crystal & functional & remark & work of separation [J/m²] \\
\hline
Σ3(22-1)/(001)[1-10] asymmetric tilt GB in diamond cubic Si & GGA-PBEsol & not checked against measurements & 2.47 \\
the Σ25 (534)[11-2] symmetric tilt grain boundary in CsCl-type RuAl & r2SCAN meta-GGA & not checked against measurements & 4.24 \\
(21-31) twin boundary in AlB2-type TiB2 & r2SCAN meta-GGA & not checked against measurements & 5.12 \\
Σ9 (110) twist grain boundary in fcc Rh & GGA-PBEsol & not checked against measurements; the cut leaves faces that lie above the crystal's plain ones & 4.25 \\
the Σ11 (77-1)/(-5-57)[1-10] asymmetric tilt grain boundary in diamond-cubic Ge & HSE06 hybrid DFT & not checked against measurements; a lower structure may exist; may depend on the cell's size & 1.94 \\
the (11-24)[1-100] symmetric tilt grain boundary in hcp Ru & r2SCAN meta-GGA & not checked against measurements & 5.03 \\
Σ9 (110) twist grain boundary in fcc Al & GGA-PBEsol & not checked against measurements; the cut leaves faces that lie above the crystal's plain ones & 1.83 \\
the Σ13 (320)[001] symmetric tilt grain boundary in fluorite CoSi2 & r2SCAN meta-GGA & not checked against measurements; may include another fault beside the boundary; a lower structure may exist; may depend on the cell's size & 3.01 \\
(301)[010] symmetric tilt grain boundary in θ-CuAl2 & RPBE & not checked against measurements & 1.86 \\
the Σ33 (441)[1-10] symmetric tilt grain boundary in bcc Mo & RPBE & not checked against measurements & 3.84 \\
Σ3(110)/(114)[1-10] asymmetric tilt GB in diamond cubic C & HSE06 hybrid DFT & not checked against measurements; may depend on the cell's size & 9.04 \\
Σ27 (552)[1-10] symmetric tilt grain boundary in fcc Ir & RPBE & not checked against measurements & 3.58 \\